Calculated properties

LDA gives LiCoFeO3 [C2, monoclinic] a magnetic moment of 0.18 μB per atom.
r²SCAN predicts that HfZr2CrC4 [P-1, triclinic] (P-1 ordering) has a magnetic moment of 0.24 μB per atom.
r2SCAN+rVV10 predicts that FeCoAl2 [P4/mmm, tetragonal] (ordering with P4/mmm symmetry, 67% of pairs unlike) (remark: doubtful) has a magnetic moment of 0.20 μB per atom.
LAK gives Co5Pd [P-3m1, trigonal] (with the lattice vectors of Ir5Pd) a magnetic moment of 1.68 μB per atom.
LDA gives NpFe2 [Fd-3m] a magnetic moment of 0.22 μB per atom. As measured, NpFe2 (Fd-3m) has a saturation moment per atom of 0.867 μB (cubic Laves phase (MgCu2 type), magnetization).
LDA predicts that LaMnPtGe2 [I-4m2] (-3% biaxial strain in the (001) plane) has a magnetic moment of 0.00 μB per atom.
r²SCAN gives Fe3Si2 [R-3m, rhombohedral] a magnetic moment of 1.24 μB per atom.
HSE06+D3(BJ) gives MnFeSe2 [P-4m2] (+3% uniaxial strain along [001], other dimensions held) a magnetic moment of 1.75 μB per atom.
GGA-PBEsol predicts that Fe3Pd2Ni [Imma, orthorhombic] (+1.6% isotropic strain within the (001) plane) has a magnetic moment of 1.62 μB per atom.
HSEsol predicts that IrCo2PdGa4 [C2/m, monoclinic] (R-3m ordering) has a magnetic moment of 0.34 μB per atom.
TM gives MnNi2In3 [P4/mmm, tetragonal] a magnetic moment of 0.00 μB per atom.
rVV10 predicts that NbCoSe2 [P-4m2, tetragonal] (+2.4% isotropic strain within the (001) plane) has a magnetic moment of 0.10 μB per atom.
HSE06 predicts that ScTa4Fe5 [P4/mmm] has a magnetic moment of 0.31 μB per atom.
r²SCAN predicts that Ba2CoCuN [P4/mmm, tetragonal] (with the lattice vectors of Ba2CoAuN) (remark: doubtful) has a magnetic moment of 0.03 μB per atom.
WC predicts that LaCoZn3 [Pm-3m, cubic] has a magnetic moment of 0.04 μB per atom.
optPBE-vdW gives EuNi [Cmcm, orthorhombic] a magnetic moment of 3.47 μB per atom.
HSE06 gives WVSTe3 [P3m1] (on the lattice of WMoSTe3) a magnetic moment of 0.17 μB per atom.
r²SCAN predicts that KNiRhCl6 [P312, trigonal] has a magnetic moment of 0.22 μB per atom.
GGA-PBEsol gives MnNi2Al [Cmmm, orthorhombic] (with the lattice vectors of MnPt2Al) a magnetic moment of 1.11 μB per atom.
rVV10 gives Ti2ZrMoSe8 [C2/m, monoclinic] a magnetic moment of 0.14 μB per atom.
GGA-PBEsol gives V5Ru4Co [P4/mmm, tetragonal] a magnetic moment of 0.15 μB per atom.
r²SCAN gives NiCN2 [P63/mmc, hexagonal] (with the lattice vectors of PbCN2) a magnetic moment of 0.50 μB per atom.
r²SCAN gives La2MnIr3As4 [P-4m2, tetragonal] a magnetic moment of 0.39 μB per atom.
HSE06 gives LiMgFeO3 [Imm2, orthorhombic] (uniaxial strain ε = -0.75% along [001]) a magnetic moment of 0.00 μB per atom.